Computed values

| Formula | Space group | Functional | Other spins edge below the valence band top [eV] | Other spins edge above the conduction band bottom [eV] |
|---|---|---|---|---|
| CuBa2F6 | Cmce | DFT (r2SCAN) | 0.38 | 3.44 |
| YbCoO3 | Pnma | r2SCAN+U | 0.20 | 1.15 |
| CoW3P6O24 | R3 | r2SCAN+U | 0.92 | 0.19 |
| C24H26Co | P-1 | r2SCAN+rVV10 | 0.69 | 0.05 |
| CrNaK2Br6 | P21/c | r2SCAN+U+rVV10 | 0.00 | 1.56 |
| Li3MnV4O12 | P1 | r2SCAN+U | 2.69 | 0.16 |
| Eu3FeO6 | Cmc21 | r2SCAN+U | 0.60 | 3.67 |
| V5Sn3Li4O16 | P1 | r2SCAN+U | 2.21 | 0.92 |
| CaNi3(CO3)4 | R32 | r2SCAN+U | 0.21 | 0.17 |
| C13H14BrCuN3O6 | P-1 | r2SCAN+rVV10 | 0.01 | 0.53 |
| Fe2OF3 | Amm2 | r2SCAN+U | 1.43 | 2.31 |
| Co3TeO8 | P63mc | r2SCAN+U | 0.28 | 1.56 |